First-principles data

* [Ni(C₂O₄)₂(H₂O)₂]²⁻(aq), octahedral, triplet, ligand bound by 4 carboxyl O; ligand, in any protonation state: oxalate: B3LYP-D4/C-PCM with no outer waters shortest Ni–O bond distance to the ligand's carboxyl O 2.040 Å, Ni–O(ligand carboxyl) bond length (max.) 2.059 Å, length of the Ni–O(aqua) bond 2.143 Å
* neutral complex [Ni(C₅H₇NO₄)(H₂O)₃] in water, octahedral, triplet, ligand bound by 1 amine N and 2 carboxyl O; ligand, in any protonation state: L-glutamate: B3LYP-D4/C-PCM with no outer waters shortest Ni–O bond distance to the ligand's carboxyl O 2.041 Å, Ni–O(ligand carboxyl) bond length (max.) 2.047 Å, Ni–N_amine bond distance 2.064 Å, shortest Ni–Ow bond distance 2.127 Å, longest Ni–O(H2O) bond 2.147 Å